| formula | symmetry | method | result |
|---|---|---|---|
| Hf15SiO32 | P1, no. 1 | hybrid DFT (HSE06) | energy of formation -3.54 eV/atom |
| MgCd2ZnTe4 | I-4, no. 82 | r2SCAN+rVV10 | volume 32.5 Å³/atom |